Calculated properties

We ran DFT-PBEsol on Cd substituting for Au in A15 V3Au (Pm-3n) (1 in 8) and found that its DOS within ~0.4 eV of EF is 1.379 states/eV per atom, its spin polarization around the Fermi energy is 0.56 % and its largest local magnetic moment (spin contribution) is 0.030 Bohr magnetons. When a copper atom occupying a cobalt lattice site (site 3 of 3) in Co3Pd (Pmm2) (with 16.7% copper) is calculated with RPBE, the DOS within ~0.4 eV of EF is 0.961 states/eV per atom, the spin polarization around the Fermi energy is -65.60 %, the M_tot per cell is 8.887 Bohr magnetons and the largest local magnetic moment (spin contribution) is 1.761 Bohr magnetons. When W2TiSnS8 (C2/m) is calculated with r2SCAN+D3(BJ), the DOS within ~0.4 eV of EF is 0.389 states/eV per atom. When fcc Ca (Fm-3m) is calculated with SCAN, the DOS within ~0.4 eV of EF is 1.054 states/eV per atom. When an aluminum atom occupying a lead lattice site in Ge2PbC3 (P3m1) (substitution level 1/4) is calculated with optB86b-vdW, the DOS within ~0.4 eV of EF is 0.213 states/eV per atom. We ran r2SCAN+SOC on a bismuth atom occupying a tantalum lattice site in ordered Ta0.5Nb0.5N (P-6m2) (substitution level 1/9) and found that its DOS within ~0.4 eV of EF is 0.172 states/eV per atom. We ran DFT-PBEsol on Hf3AlC (Cmcm) and found that its DOS within ~0.4 eV of EF is 0.569 states/eV per atom. We ran WC on Cu6HfFeSb4 (I4mm) and found that its DOS within ~0.4 eV of EF is 0.484 states/eV per atom, its spin polarization around the Fermi energy is -27.75 % and its largest local magnetic moment (spin contribution) is 2.893 Bohr magnetons. When Si3GeCSn (Cm) is calculated with rSCAN (remark: doubtful), the DOS within ~0.4 eV of EF is 0.121 states/eV per atom. We ran rev-vdW-DF2 on a hafnium atom occupying a niobium lattice site (site 2 of 3) in ordered NbAs0.25P0.75 (C2) (with 25% hafnium) and found that its DOS within ~0.4 eV of EF is 0.463 states/eV per atom. We ran DFT-r2SCAN on a neutral antimony antisite on the indium site in In2Ga4P3Sb3 (Pmm2) (24 atoms/cell) and found that its DOS within ~0.4 eV of EF is 0.138 states/eV per atom. When CoAl3 (P4/mmm) is calculated with r2SCAN+rVV10, the DOS within ~0.4 eV of EF is 0.419 states/eV per atom. We ran MS2 on AuCu3-type YSn3 and found that its DOS within ~0.4 eV of EF is 0.460 states/eV per atom. We ran rev-vdW-DF2 on a boron atom occupying a carbon lattice site (site 2 of 2) in Si3CGe2 (Cm) (substitution level 1/6) and found that its DOS within ~0.4 eV of EF is 0.084 states/eV per atom. We ran DFT-PBE on Zr substituting for In in YInN2 (P4/mmm) (1 in 8) and found that its DOS within ~0.4 eV of EF is 0.080 states/eV per atom. We ran DFT-PBEsol on C substituting for N (next to 6 W) in TaW2N3 (Amm2) (under -1.5% of biaxial strain in the (100) plane ({0001} on the underlying hexagonal axes), 6.67% C) and found that its DOS within ~0.4 eV of EF is 0.392 states/eV per atom.